{"compound": "TiWCoPt", "space_group": "Pmmm, orthorhombic", "system": "neutral Ti vacancy defect, 32-atom cell, from the pure elements", "method": "GGA-PBEsol", "E_f [eV]": 3.46}
{"compound": "Rb2LiDyBr6", "space_group": "P4/mmm", "method": "r2SCANh", "theoretical VBM–CBM gap [eV]": 2.52}
{"compound": "Pt₇Ni₄", "space_group": "P-1, triclinic", "system": "(100)-oriented surface, 13.6 Å film", "method": "MEAM (force field)", "surface energy per unit area [J m⁻²]": 2.07}
{"compound": "dititanium carbide", "space_group": "I4₁/amd, tetragonal", "system": "Mg substituting for Ti, 1 in 16", "method": "r2SCAN meta-GGA", "lattice parameter a [angstrom]": 6.112, "c-axis lattice parameter [angstrom]": 8.633, "⟨d⟩ from the doped site to its 3 NNs [angstrom]": 2.253, "relative variation of the volume per atom [%]": 0.685}